Computed values

## InGaZnO4 in a low-density amorphous state at 5.53 g/cm³, O atom (neighbours Zn at 1.95 Å (which has 3 O), Zn at 1.95 Å (4 O), In at 2.08 Å (5 O); 3.38 Å from the defect) at an O vacancy (charge 0; the missing O was bonded to 1 In, 1 Ga and 2 Zn; nearest metals In at 1.9 Å, Zn at 2.0 Å, Zn at 2.2 Å, Ga at 2.3 Å and Zn at 3.6 Å), spectral broadening 1 eV, measured ZnO peak used as the energy calibration standard
r²SCAN with half a core hole results
remark: not checked against measurements; a learned potential made the glass
oxygen K-edge photoabsorption cross section at peak 1 of 2: 1.09 Mb
O K-edge XAS peak cross-section (peak 2 of 2): 0.43 Mb